Relaxed structures from a DFT study of a neutral Te atom on Si's site in clean Si(001)-2×1, calculated in a cell of four dimers

They can include metastable forms and reference structures, such as a clean host or a free molecule. Learned potentials proposed many of the starting structures, and made any amorphous part.

A slab (H16Si111Te), relaxed in r2SCAN+rVV10 with the first 32 atoms held:
128
Lattice="10.8716 0 0 0 10.8716 0 0 0 32.5" pbc="T T F"
H 3.276 0.558 6
H 8.711 0.558 6
H 4.878 2.16 6
H 10.314 2.16 6
H 0.558 3.276 6
H 5.994 3.276 6
H 2.16 4.878 6
H 7.596 4.878 6
H 3.276 5.994 6
H 8.711 5.994 6
H 4.878 7.596 6
H 10.314 7.596 6
H 0.558 8.711 6
H 5.994 8.711 6
H 2.16 10.314 6
H 7.596 10.314 6
Si 4.077 1.359 6.968
Si 9.513 1.359 6.968
Si 1.359 4.077 6.968
Si 6.795 4.077 6.968
Si 4.077 6.795 6.968
Si 9.513 6.795 6.968
Si 1.359 9.513 6.968
Si 6.795 9.513 6.968
Si 0 0 8.327
Si 5.436 0 8.327
Si 2.718 2.718 8.327
Si 8.154 2.718 8.327
Si 0 5.436 8.327
Si 5.436 5.436 8.327
Si 2.718 8.154 8.327
Si 8.154 8.154 8.327
Si 1.359 1.359 9.68
Si 6.795 1.359 9.688
Si 4.077 4.077 9.687
Si 9.512 4.077 9.68
Si 1.359 6.795 9.688
Si 6.795 6.795 9.68
Si 4.077 9.512 9.68
Si 9.513 9.513 9.687
Si 2.718 0 11.034
Si 8.154 0 11.048
Si 0 2.718 11.034
Si 5.436 2.718 11.048
Si 2.718 5.436 11.049
Si 8.153 5.436 11.035
Si 0 8.154 11.048
Si 5.436 8.153 11.035
Si 4.071 1.353 12.4
Si 9.519 1.364 12.399
Si 1.353 4.071 12.4
Si 6.8 4.083 12.399
Si 4.083 6.8 12.399
Si 9.507 6.79 12.4
Si 1.364 9.519 12.399
Si 6.789 9.507 12.4
Si 0.006 0.006 13.758
Si 2.706 2.706 13.759
Si 8.165 2.729 13.757
Si 5.442 5.442 13.759
Si 10.864 5.429 13.758
Si 8.143 8.143 13.76
Si 2.729 8.165 13.756
Si 5.429 10.864 13.758
Si 1.355 1.355 15.144
Si 6.798 1.362 15.088
Si 4.073 4.073 15.091
Si 9.515 4.078 15.142
Si 1.362 6.798 15.088
Si 6.792 6.792 15.143
Si 4.078 9.515 15.142
Si 9.511 9.511 15.093
Si 8.154 0.004 16.439
Si 5.436 2.715 16.437
Si 2.715 5.436 16.437
Si 0.004 8.154 16.439
Si 10.87 2.717 16.513
Si 8.153 5.434 16.512
Si 5.434 8.153 16.512
Si 2.717 10.87 16.513
Si 9.484 1.334 17.839
Si 4.104 1.386 17.833
Si 6.767 4.046 17.832
Si 1.386 4.104 17.833
Si 4.046 6.767 17.832
Si 9.543 6.82 17.83
Si 1.334 9.484 17.839
Si 6.82 9.543 17.83
Si 5.459 0.027 19.194
Si 8.099 2.67 19.2
Si 2.773 2.773 19.19
Si 5.404 5.404 19.184
Si 0.027 5.459 19.193
Si 2.67 8.099 19.2
Si 8.212 8.212 19.18
Si 10.847 10.847 19.195
Si 1.379 1.38 20.432
Si 9.494 4.068 20.445
Si 6.811 6.812 20.405
Si 4.067 9.494 20.445
Si 6.776 1.34 20.665
Si 4.093 4.093 20.664
Si 1.34 6.776 20.665
Si 9.528 9.528 20.661
Si 2.713 0 21.767
Si 10.87 2.714 21.767
Si 8.137 5.453 21.752
Si 5.452 8.138 21.753
Si 5.422 2.708 22.07
Si 2.708 5.422 22.07
Si 10.858 8.143 22.062
Si 8.143 10.858 22.062
Si 6.99 4.068 23.234
Si 4.068 6.99 23.234
Si 3.914 1.35 23.32
Si 9.511 1.495 23.297
Si 1.352 3.914 23.32
Si 9.337 6.788 23.302
Si 6.789 9.336 23.303
Si 1.495 9.51 23.297
Si 0.693 0.693 24.046
Si 10.154 4.725 24.011
Si 4.726 10.152 24.011
Si 8.59 3.155 24.72
Si 3.155 8.589 24.72
Si 2.262 2.261 24.77
Te 5.848 5.847 24.772
Si 7.786 7.785 24.852

A slab (H16Si111Te), relaxed in r2SCAN+rVV10 with the first 32 atoms held:
128
Lattice="10.8716 0 0 0 10.8716 0 0 0 32.5" pbc="T T F"
H 3.276 0.558 6
H 8.711 0.558 6
H 4.878 2.16 6
H 10.314 2.16 6
H 0.558 3.276 6
H 5.994 3.276 6
H 2.16 4.878 6
H 7.596 4.878 6
H 3.276 5.994 6
H 8.711 5.994 6
H 4.878 7.596 6
H 10.314 7.596 6
H 0.558 8.711 6
H 5.994 8.711 6
H 2.16 10.314 6
H 7.596 10.314 6
Si 4.077 1.359 6.968
Si 9.513 1.359 6.968
Si 1.359 4.077 6.968
Si 6.795 4.077 6.968
Si 4.077 6.795 6.968
Si 9.513 6.795 6.968
Si 1.359 9.513 6.968
Si 6.795 9.513 6.968
Si 0 0 8.327
Si 5.436 0 8.327
Si 2.718 2.718 8.327
Si 8.154 2.718 8.327
Si 0 5.436 8.327
Si 5.436 5.436 8.327
Si 2.718 8.154 8.327
Si 8.154 8.154 8.327
Si 1.359 1.359 9.679
Si 6.795 1.359 9.688
Si 4.077 4.077 9.687
Si 9.513 4.077 9.68
Si 1.359 6.795 9.688
Si 6.795 6.795 9.679
Si 4.077 9.513 9.68
Si 9.513 9.513 9.687
Si 2.717 0 11.034
Si 8.154 0 11.049
Si 0 2.717 11.034
Si 5.435 2.718 11.048
Si 2.718 5.435 11.048
Si 8.153 5.437 11.034
Si 0 8.154 11.049
Si 5.437 8.153 11.034
Si 4.07 1.354 12.4
Si 9.519 1.364 12.4
Si 1.354 4.07 12.4
Si 6.8 4.084 12.399
Si 4.084 6.8 12.399
Si 9.506 6.79 12.4
Si 1.364 9.519 12.4
Si 6.79 9.506 12.4
Si 0.011 0.011 13.761
Si 2.711 2.711 13.761
Si 8.161 2.726 13.755
Si 5.446 5.446 13.761
Si 10.86 5.424 13.756
Si 8.148 8.148 13.761
Si 2.726 8.161 13.755
Si 5.424 10.86 13.755
Si 1.361 1.361 15.147
Si 6.792 1.357 15.084
Si 4.078 4.078 15.095
Si 9.51 4.075 15.141
Si 1.357 6.792 15.084
Si 6.797 6.797 15.144
Si 4.075 9.51 15.141
Si 9.516 9.516 15.095
Si 8.151 0.007 16.436
Si 5.438 2.713 16.438
Si 2.713 5.438 16.438
Si 0.007 8.151 16.436
Si 10.869 2.719 16.514
Si 8.156 5.436 16.512
Si 5.436 8.156 16.512
Si 2.719 10.869 16.514
Si 9.483 1.334 17.837
Si 4.108 1.38 17.836
Si 6.772 4.043 17.831
Si 1.38 4.108 17.837
Si 4.043 6.772 17.831
Si 9.547 6.822 17.83
Si 1.334 9.483 17.837
Si 6.822 9.547 17.83
Si 5.487 0.045 19.204
Si 2.739 2.739 19.183
Si 8.129 2.694 19.204
Si 5.382 5.382 19.173
Si 0.045 5.487 19.204
Si 2.694 8.13 19.204
Si 8.195 8.195 19.174
Si 10.814 10.814 19.188
Si 1.338 1.338 20.424
Si 6.787 6.787 20.385
Si 9.523 4.094 20.463
Si 4.094 9.523 20.463
Si 4.06 4.06 20.643
Si 6.822 1.364 20.67
Si 1.364 6.822 20.67
Si 9.499 9.499 20.67
Si 8.168 5.506 21.743
Si 5.506 8.168 21.743
Si 2.702 0 21.772
Si 0 2.702 21.772
Si 5.41 2.702 22.045
Si 2.702 5.41 22.045
Si 10.857 8.15 22.087
Si 8.15 10.857 22.087
Si 6.905 4.151 23.184
Si 4.15 6.906 23.184
Si 4.055 1.213 23.312
Si 9.685 1.332 23.32
Si 1.213 4.055 23.312
Si 9.391 6.734 23.317
Si 6.734 9.391 23.317
Si 1.332 9.685 23.32
Si 8.932 3.399 24.046
Si 3.399 8.933 24.045
Si 1.999 1.999 24.066
Si 10.411 5.04 24.655
Si 5.041 10.412 24.655
Si 0.43 0.43 24.807
Te 5.956 5.957 24.817
Si 7.876 7.875 24.758

A slab (H16Si111Te), relaxed in r2SCAN+rVV10 with the first 32 atoms held:
128
Lattice="10.8716 0 0 0 10.8716 0 0 0 32.5" pbc="T T F"
H 3.276 0.558 6
H 8.711 0.558 6
H 4.878 2.16 6
H 10.314 2.16 6
H 0.558 3.276 6
H 5.994 3.276 6
H 2.16 4.878 6
H 7.596 4.878 6
H 3.276 5.994 6
H 8.711 5.994 6
H 4.878 7.596 6
H 10.314 7.596 6
H 0.558 8.711 6
H 5.994 8.711 6
H 2.16 10.314 6
H 7.596 10.314 6
Si 4.077 1.359 6.968
Si 9.513 1.359 6.968
Si 1.359 4.077 6.968
Si 6.795 4.077 6.968
Si 4.077 6.795 6.968
Si 9.513 6.795 6.968
Si 1.359 9.513 6.968
Si 6.795 9.513 6.968
Si 0 0 8.327
Si 5.436 0 8.327
Si 2.718 2.718 8.327
Si 8.154 2.718 8.327
Si 0 5.436 8.327
Si 5.436 5.436 8.327
Si 2.718 8.154 8.327
Si 8.154 8.154 8.327
Si 1.359 1.359 9.68
Si 6.795 1.359 9.687
Si 4.077 4.077 9.687
Si 9.513 4.077 9.68
Si 1.359 6.795 9.688
Si 6.795 6.795 9.68
Si 4.077 9.512 9.68
Si 9.513 9.513 9.687
Si 2.718 0 11.034
Si 8.154 0 11.048
Si 0 2.718 11.035
Si 5.435 2.717 11.047
Si 2.718 5.436 11.049
Si 8.154 5.436 11.035
Si 0 8.154 11.048
Si 5.436 8.154 11.035
Si 4.071 1.353 12.4
Si 9.519 1.365 12.4
Si 1.354 4.071 12.4
Si 6.799 4.081 12.398
Si 4.083 6.801 12.4
Si 9.507 6.789 12.4
Si 1.365 9.519 12.399
Si 6.789 9.507 12.399
Si 0.008 0.007 13.759
Si 2.707 2.707 13.758
Si 8.162 2.728 13.757
Si 5.444 5.442 13.758
Si 10.865 5.429 13.758
Si 8.144 8.145 13.759
Si 2.728 8.165 13.757
Si 5.428 10.864 13.758
Si 1.357 1.356 15.144
Si 6.796 1.359 15.09
Si 4.074 4.075 15.09
Si 9.512 4.079 15.14
Si 1.361 6.799 15.09
Si 6.795 6.792 15.141
Si 4.078 9.514 15.143
Si 9.513 9.511 15.093
Si 8.153 0 16.44
Si 5.436 2.718 16.436
Si 2.716 5.436 16.437
Si 0.004 8.156 16.441
Si 2.718 -0.001 16.515
Si 10.866 2.717 16.509
Si 8.16 5.442 16.512
Si 5.434 8.148 16.509
Si 9.486 1.331 17.838
Si 4.104 1.389 17.834
Si 1.376 4.107 17.826
Si 6.769 4.055 17.824
Si 4.045 6.768 17.835
Si 9.549 6.823 17.84
Si 1.335 9.485 17.841
Si 6.824 9.529 17.828
Si 5.458 0.011 19.179
Si 8.106 2.685 19.186
Si 2.746 2.764 19.18
Si 5.409 5.405 19.185
Si 0.043 5.473 19.205
Si 2.669 8.101 19.202
Si 8.211 8.204 19.198
Si 10.843 10.841 19.198
Si 1.359 1.377 20.444
Si 9.522 4.054 20.444
Si 6.788 6.824 20.435
Si 4.073 9.488 20.445
Si 6.806 1.317 20.627
Si 4.042 4.121 20.637
Si 1.364 6.778 20.691
Si 9.531 9.526 20.675
Si 8.251 5.538 21.709
Si 0.032 2.743 21.795
Si 5.421 8.141 21.79
Si 2.703 10.857 21.753
Si 5.295 2.587 21.922
Si 8.185 0.03 22.072
Si 2.748 5.463 22.121
Si 0.005 8.155 22.082
Si 3.881 1.324 23.323
Si 9.548 1.537 23.323
Si 1.347 3.959 23.31
Si 9.439 6.726 23.349
Si 4.207 6.901 23.349
Si 6.77 9.431 23.276
Si 1.517 9.515 23.32
Te 6.845 4.151 23.377
Si 0.727 0.715 24.029
Si 4.707 10.148 24.049
Si 10.325 4.818 24.376
Si 7.525 7.556 24.443
Si 2.267 2.297 24.747
Si 3.174 8.561 24.721
Si 8.734 3.1 24.971
Si 5.743 5.999 24.971

A slab (H16Si111Te), relaxed in r2SCAN+rVV10 with the first 32 atoms held:
128
Lattice="10.8716 0 0 0 10.8716 0 0 0 32.5" pbc="T T F"
H 3.276 0.558 6
H 8.711 0.558 6
H 4.878 2.16 6
H 10.314 2.16 6
H 0.558 3.276 6
H 5.994 3.276 6
H 2.16 4.878 6
H 7.596 4.878 6
H 3.276 5.994 6
H 8.711 5.994 6
H 4.878 7.596 6
H 10.314 7.596 6
H 0.558 8.711 6
H 5.994 8.711 6
H 2.16 10.314 6
H 7.596 10.314 6
Si 4.077 1.359 6.968
Si 9.513 1.359 6.968
Si 1.359 4.077 6.968
Si 6.795 4.077 6.968
Si 4.077 6.795 6.968
Si 9.513 6.795 6.968
Si 1.359 9.513 6.968
Si 6.795 9.513 6.968
Si 0 0 8.327
Si 5.436 0 8.327
Si 2.718 2.718 8.327
Si 8.154 2.718 8.327
Si 0 5.436 8.327
Si 5.436 5.436 8.327
Si 2.718 8.154 8.327
Si 8.154 8.154 8.327
Si 1.359 1.359 9.68
Si 6.795 1.359 9.686
Si 4.077 4.077 9.687
Si 9.513 4.077 9.681
Si 1.359 6.795 9.687
Si 6.795 6.795 9.68
Si 4.077 9.513 9.68
Si 9.513 9.513 9.687
Si 2.718 0 11.035
Si 8.154 0 11.047
Si 0 2.718 11.036
Si 5.435 2.717 11.046
Si 2.718 5.436 11.048
Si 8.153 5.436 11.036
Si 0 8.154 11.047
Si 5.436 8.154 11.035
Si 4.071 1.354 12.4
Si 9.518 1.364 12.4
Si 1.355 4.072 12.4
Si 6.798 4.081 12.397
Si 4.083 6.8 12.4
Si 9.508 6.791 12.401
Si 1.364 9.518 12.399
Si 6.79 9.509 12.399
Si 0.01 0.009 13.758
Si 2.712 2.712 13.76
Si 8.159 2.725 13.755
Si 5.444 5.442 13.758
Si 10.864 5.428 13.759
Si 8.148 8.15 13.759
Si 2.725 8.16 13.758
Si 5.426 10.862 13.757
Si 1.361 1.361 15.141
Si 6.792 1.359 15.091
Si 4.075 4.081 15.098
Si 9.509 4.076 15.136
Si 1.359 6.795 15.095
Si 6.798 6.793 15.135
Si 4.076 9.511 15.14
Si 9.516 9.515 15.095
Si 8.153 0.004 16.439
Si 5.437 2.72 16.441
Si 0.003 8.154 16.445
Si 2.719 0 16.509
Si 10.867 2.718 16.503
Si 2.714 5.437 16.451
Si 8.161 5.442 16.507
Si 5.434 8.144 16.501
Si 9.488 1.338 17.833
Si 4.104 1.386 17.832
Si 1.365 4.105 17.836
Si 6.774 4.061 17.827
Si 4.05 6.773 17.842
Si 9.546 6.818 17.842
Si 1.336 9.489 17.836
Si 6.822 9.526 17.815
Si 5.475 0.019 19.169
Si 2.729 2.745 19.18
Si 8.13 2.706 19.185
Si 5.403 5.395 19.194
Si 0.042 5.482 19.223
Si 2.687 8.128 19.201
Si 8.192 8.19 19.184
Si 10.826 10.83 19.191
Si 1.349 1.346 20.445
Si 6.771 6.823 20.443
Si 9.52 4.074 20.485
Si 4.082 9.524 20.453
Si 6.833 1.335 20.599
Si 4.035 4.086 20.629
Si 1.382 6.811 20.68
Si 9.512 9.499 20.654
Si 8.255 5.594 21.733
Si 0.028 2.721 21.793
Si 5.453 8.194 21.782
Si 2.706 10.869 21.768
Si 5.287 2.536 21.887
Si 8.161 0.004 22.035
Si 2.752 5.461 22.088
Si 0.014 8.172 22.069
Si 4.046 1.176 23.323
Si 9.731 1.263 23.298
Si 1.25 4.079 23.307
Si 4.251 6.862 23.32
Si 6.663 9.545 23.271
Si 1.368 9.672 23.313
Te 6.781 4.193 23.378
Si 9.508 6.723 23.357
Si 9.193 3.377 23.941
Si 2.017 2.015 24.037
Si 3.438 8.908 23.988
Si 7.517 7.598 24.156
Si 0.48 0.42 24.805
Si 10.512 5.065 24.783
Si 5.023 10.437 24.759
Si 5.849 6.187 25.007

A slab (H16Si111Te), relaxed in r2SCAN+rVV10 with the first 32 atoms held:
128
Lattice="10.8716 0 0 0 10.8716 0 0 0 32.5" pbc="T T F"
H 3.276 0.558 6
H 8.711 0.558 6
H 4.878 2.16 6
H 10.314 2.16 6
H 0.558 3.276 6
H 5.994 3.276 6
H 2.16 4.878 6
H 7.596 4.878 6
H 3.276 5.994 6
H 8.711 5.994 6
H 4.878 7.596 6
H 10.314 7.596 6
H 0.558 8.711 6
H 5.994 8.711 6
H 2.16 10.314 6
H 7.596 10.314 6
Si 4.077 1.359 6.968
Si 9.513 1.359 6.968
Si 1.359 4.077 6.968
Si 6.795 4.077 6.968
Si 4.077 6.795 6.968
Si 9.513 6.795 6.968
Si 1.359 9.513 6.968
Si 6.795 9.513 6.968
Si 0 0 8.327
Si 5.436 0 8.327
Si 2.718 2.718 8.327
Si 8.154 2.718 8.327
Si 0 5.436 8.327
Si 5.436 5.436 8.327
Si 2.718 8.154 8.327
Si 8.154 8.154 8.327
Si 1.359 1.359 9.68
Si 6.795 1.359 9.687
Si 4.077 4.077 9.687
Si 9.513 4.077 9.681
Si 1.359 6.795 9.687
Si 6.795 6.795 9.68
Si 4.077 9.513 9.68
Si 9.513 9.513 9.687
Si 2.718 0 11.034
Si 8.154 0 11.048
Si 0 2.718 11.036
Si 5.435 2.717 11.047
Si 2.718 5.436 11.048
Si 8.154 5.436 11.035
Si 0 8.154 11.048
Si 5.436 8.154 11.035
Si 4.071 1.353 12.399
Si 9.518 1.364 12.401
Si 1.354 4.072 12.4
Si 6.798 4.082 12.398
Si 4.083 6.8 12.401
Si 9.508 6.79 12.4
Si 1.365 9.518 12.399
Si 6.79 9.508 12.4
Si 0.011 0.009 13.758
Si 2.711 2.71 13.759
Si 8.159 2.726 13.757
Si 5.445 5.443 13.758
Si 10.863 5.428 13.759
Si 8.148 8.148 13.758
Si 2.725 8.161 13.758
Si 5.425 10.861 13.758
Si 1.361 1.359 15.142
Si 6.791 1.358 15.09
Si 4.076 4.079 15.094
Si 9.51 4.076 15.139
Si 1.358 6.796 15.094
Si 6.798 6.794 15.138
Si 4.075 9.511 15.142
Si 9.517 9.513 15.093
Si 8.155 0.003 16.435
Si 5.433 2.717 16.441
Si 2.715 5.436 16.444
Si 0.005 8.156 16.446
Si 2.718 0 16.513
Si 10.867 2.717 16.506
Si 8.16 5.442 16.511
Si 5.434 8.147 16.505
Si 9.489 1.331 17.832
Si 4.102 1.385 17.838
Si 1.371 4.106 17.832
Si 6.771 4.055 17.825
Si 4.047 6.771 17.837
Si 9.548 6.82 17.842
Si 1.337 9.488 17.843
Si 6.824 9.532 17.817
Si 5.473 0.017 19.178
Si 2.724 2.744 19.185
Si 8.124 2.695 19.181
Si 5.395 5.388 19.186
Si 0.05 5.484 19.217
Si 2.688 8.122 19.204
Si 8.194 8.196 19.185
Si 10.824 10.829 19.199
Si 6.764 6.821 20.422
Si 1.342 1.349 20.455
Si 9.53 4.062 20.461
Si 4.082 9.517 20.459
Si 6.832 1.332 20.615
Si 4.03 4.092 20.636
Si 1.382 6.808 20.685
Si 9.51 9.502 20.667
Si 8.263 5.583 21.687
Si 2.72 0.007 21.771
Si 0.035 2.744 21.812
Si 5.462 8.188 21.789
Si 5.279 2.54 21.904
Si 8.163 0.007 22.063
Si 2.746 5.459 22.103
Si 0.019 8.172 22.078
Si 4.001 1.201 23.338
Si 9.757 1.26 23.318
Si 1.276 4.049 23.324
Si 9.479 6.721 23.332
Si 4.27 6.838 23.33
Si 6.68 9.512 23.292
Si 1.38 9.681 23.318
Te 6.809 4.19 23.356
Si 9.212 3.372 24.015
Si 3.453 8.899 23.996
Si 2.112 2.121 24.345
Si 7.581 7.643 24.342
Si 10.527 5.101 24.743
Si 5.023 10.443 24.713
Si 0.501 0.422 24.831
Si 5.855 6.118 25.012

A slab (H16Si111Te), relaxed in r2SCAN+rVV10 with the first 32 atoms held:
128
Lattice="10.8716 0 0 0 10.8716 0 0 0 32.5" pbc="T T F"
H 3.276 0.558 6
H 8.711 0.558 6
H 4.878 2.16 6
H 10.314 2.16 6
H 0.558 3.276 6
H 5.994 3.276 6
H 2.16 4.878 6
H 7.596 4.878 6
H 3.276 5.994 6
H 8.711 5.994 6
H 4.878 7.596 6
H 10.314 7.596 6
H 0.558 8.711 6
H 5.994 8.711 6
H 2.16 10.314 6
H 7.596 10.314 6
Si 4.077 1.359 6.968
Si 9.513 1.359 6.968
Si 1.359 4.077 6.968
Si 6.795 4.077 6.968
Si 4.077 6.795 6.968
Si 9.513 6.795 6.968
Si 1.359 9.513 6.968
Si 6.795 9.513 6.968
Si 0 0 8.327
Si 5.436 0 8.327
Si 2.718 2.718 8.327
Si 8.154 2.718 8.327
Si 0 5.436 8.327
Si 5.436 5.436 8.327
Si 2.718 8.154 8.327
Si 8.154 8.154 8.327
Si 1.359 1.359 9.681
Si 6.795 1.359 9.687
Si 4.077 4.077 9.686
Si 9.513 4.077 9.68
Si 1.359 6.795 9.687
Si 6.795 6.795 9.681
Si 4.077 9.512 9.68
Si 9.513 9.513 9.687
Si 2.718 0 11.035
Si 8.154 0 11.048
Si 0 2.718 11.035
Si 5.434 2.717 11.046
Si 2.718 5.436 11.047
Si 8.154 5.435 11.036
Si 0 8.154 11.047
Si 5.436 8.154 11.036
Si 4.072 1.353 12.4
Si 9.518 1.365 12.4
Si 1.355 4.072 12.399
Si 6.799 4.08 12.397
Si 4.082 6.8 12.4
Si 9.509 6.79 12.401
Si 1.364 9.518 12.399
Si 6.79 9.508 12.4
Si 0.007 0.007 13.758
Si 2.709 2.708 13.758
Si 8.16 2.726 13.758
Si 5.443 5.441 13.755
Si 10.867 5.43 13.759
Si 8.146 8.146 13.759
Si 2.727 8.164 13.758
Si 5.43 10.865 13.76
Si 1.357 1.357 15.14
Si 6.799 1.357 15.098
Si 4.077 4.074 15.091
Si 9.511 4.08 15.135
Si 1.361 6.798 15.095
Si 6.794 6.791 15.136
Si 4.078 9.515 15.141
Si 9.512 9.512 15.095
Si 5.438 2.719 16.442
Si 2.721 5.435 16.439
Si 0.001 8.157 16.445
Si 2.718 0.001 16.509
Si 10.861 2.716 16.501
Si 8.16 5.443 16.507
Si 5.436 8.149 16.504
Si 8.155 10.868 16.451
Si 9.491 1.332 17.842
Si 4.104 1.385 17.832
Si 1.372 4.104 17.815
Si 6.778 4.056 17.828
Si 4.056 6.769 17.833
Si 9.536 6.828 17.841
Si 1.336 9.49 17.837
Si 6.823 9.519 17.836
Si 5.463 0.011 19.18
Si 8.113 2.685 19.195
Si 2.736 2.757 19.169
Si 5.424 5.412 19.186
Si 0.036 5.474 19.185
Si 2.676 8.108 19.192
Si 8.2 8.195 19.223
Si 10.846 10.84 19.201
Si 9.541 4.054 20.443
Si 4.063 9.503 20.446
Si 1.369 1.364 20.452
Si 6.792 6.803 20.485
Si 6.803 1.317 20.629
Si 4.052 4.115 20.599
Si 1.346 6.794 20.655
Si 9.529 9.535 20.68
Si 8.312 5.537 21.732
Si 0.04 2.736 21.782
Si 5.442 8.184 21.794
Si 2.714 10.861 21.767
Si 5.252 2.569 21.886
Si 2.723 5.443 22.036
Si 8.18 0.034 22.088
Si 0.018 8.167 22.07
Si 3.893 1.328 23.323
Si 9.581 1.532 23.317
Si 1.391 3.944 23.27
Si 3.983 7.014 23.297
Si 6.799 9.407 23.311
Si 1.518 9.522 23.313
Te 6.911 4.064 23.379
Si 9.442 6.789 23.357
Si 6.097 6.478 23.941
Si 0.755 0.721 23.988
Si 4.736 10.174 24.038
Si 10.315 4.797 24.157
Si 2.283 2.305 24.759
Si 7.786 7.795 24.785
Si 3.141 8.636 24.803
Si 8.904 3.125 25.005

A slab (H16Si111Te), relaxed in r2SCAN+rVV10 with the first 32 atoms held:
128
Lattice="10.8716 0 0 0 10.8716 0 0 0 32.5" pbc="T T F"
H 3.276 0.558 6
H 8.711 0.558 6
H 4.878 2.16 6
H 10.314 2.16 6
H 0.558 3.276 6
H 5.994 3.276 6
H 2.16 4.878 6
H 7.596 4.878 6
H 3.276 5.994 6
H 8.711 5.994 6
H 4.878 7.596 6
H 10.314 7.596 6
H 0.558 8.711 6
H 5.994 8.711 6
H 2.16 10.314 6
H 7.596 10.314 6
Si 4.077 1.359 6.968
Si 9.513 1.359 6.968
Si 1.359 4.077 6.968
Si 6.795 4.077 6.968
Si 4.077 6.795 6.968
Si 9.513 6.795 6.968
Si 1.359 9.513 6.968
Si 6.795 9.513 6.968
Si 0 0 8.327
Si 5.436 0 8.327
Si 2.718 2.718 8.327
Si 8.154 2.718 8.327
Si 0 5.436 8.327
Si 5.436 5.436 8.327
Si 2.718 8.154 8.327
Si 8.154 8.154 8.327
Si 1.359 1.359 9.68
Si 6.795 1.359 9.687
Si 4.077 4.077 9.687
Si 9.513 4.077 9.68
Si 1.359 6.795 9.687
Si 6.795 6.795 9.68
Si 4.077 9.512 9.68
Si 9.513 9.513 9.687
Si 2.718 0 11.034
Si 8.154 0 11.048
Si 0 2.718 11.035
Si 5.435 2.717 11.047
Si 2.719 5.436 11.049
Si 8.154 5.436 11.035
Si 0 8.154 11.048
Si 5.436 8.154 11.035
Si 4.071 1.353 12.399
Si 9.519 1.365 12.4
Si 1.354 4.072 12.4
Si 6.799 4.081 12.397
Si 4.083 6.801 12.4
Si 9.507 6.79 12.4
Si 1.364 9.519 12.399
Si 6.79 9.507 12.4
Si 0.008 0.007 13.759
Si 2.708 2.707 13.758
Si 8.162 2.728 13.757
Si 5.444 5.442 13.757
Si 10.865 5.43 13.758
Si 8.145 8.145 13.759
Si 2.728 8.165 13.758
Si 5.428 10.864 13.758
Si 1.358 1.356 15.144
Si 6.797 1.359 15.09
Si 4.075 4.075 15.089
Si 9.512 4.08 15.139
Si 1.359 6.8 15.09
Si 6.795 6.792 15.14
Si 4.078 9.515 15.143
Si 9.513 9.511 15.095
Si 8.153 0 16.442
Si 5.437 2.718 16.436
Si 2.717 5.437 16.433
Si 0.004 8.156 16.446
Si 10.865 2.717 16.506
Si 8.161 5.442 16.513
Si 5.435 8.149 16.507
Si 2.718 10.87 16.515
Si 9.486 1.331 17.838
Si 4.105 1.388 17.832
Si 1.376 4.109 17.819
Si 6.773 4.053 17.825
Si 4.045 6.77 17.831
Si 9.545 6.826 17.845
Si 1.336 9.485 17.845
Si 6.825 9.527 17.83
Si 5.46 0.012 19.179
Si 8.109 2.683 19.191
Si 2.742 2.763 19.173
Si 5.41 5.407 19.177
Si 0.045 5.473 19.2
Si 2.674 8.101 19.204
Si 8.208 8.207 19.208
Si 10.839 10.84 19.2
Si 1.357 1.378 20.441
Si 9.526 4.057 20.443
Si 6.782 6.818 20.44
Si 4.078 9.49 20.448
Si 6.812 1.311 20.632
Si 4.045 4.121 20.621
Si 1.359 6.784 20.687
Si 9.53 9.531 20.685
Si 8.277 5.561 21.702
Si 2.703 10.859 21.746
Si 0.032 2.741 21.795
Si 5.44 8.159 21.8
Si 5.277 2.577 21.902
Si 8.168 0.015 22.095
Si 2.737 5.446 22.101
Si 10.869 8.146 22.087
Si 3.886 1.314 23.317
Si 9.547 1.534 23.324
Si 1.357 3.948 23.31
Si 4.121 6.959 23.32
Si 6.825 9.353 23.322
Si 1.508 9.523 23.306
Te 6.877 4.129 23.351
Si 9.39 6.772 23.364
Si 0.728 0.721 24.025
Si 4.755 10.144 24.021
Si 10.323 4.84 24.309
Si 5.989 6.266 24.592
Si 3.166 8.613 24.729
Si 2.279 2.29 24.755
Si 7.805 7.793 24.829
Si 8.783 3.123 24.975
